Task: estimate the HSE06 result for Mn replacing Cr (site 2 of 4) in Cr$_2$Nb$_2$C$_3$Si (P3m1, No. 156) (with 25% manganese).
Answer: density of states within about 0.4 eV of the Fermi level 0.240 states/eV per atom, spin polarisation near the Fermi level 8.56 %, net spin moment of the cell 10.46 μB and largest spin moment on one atom 3.443 μB

Q: What does SCAN+rVV10 give for neutral Zr on the Mo site in Zr$_3$MoC$_2$N$_2$ (P1, No. 1) (32 atoms/cell)?
A: The density of states within about 0.4 eV of the Fermi level is 0.270 states/eV per atom.